{"formula": "Al3CuNiPt", "sg": "No. 156", "case": "Va(Pt)^{0} defect, periodic cell with 36 atoms", "xc": "r2SCAN+SOC", "DOS within ~0.4 eV of E_F [states/eV per atom]": 0.260}